Simulation summary

Task: estimate the r2SCAN meta-GGA result for ordered Ga<sub>0.6</sub>In<sub>0.4</sub>Bi (space group #119) (+0.8% biaxial strain in the (100) plane).
Answer: c-axis lattice parameter 32.88 Å, D<sub>calc</sub> 7.049 g cm⁻³, mean NN distance 2.805 Å, distance from gallium to the closest atom in its first coordination shell 2.775 Å, distance from gallium to the furthest atom in its first coordination sphere 2.791 Å and lattice strain perpendicular to the (100) planes -0.617 %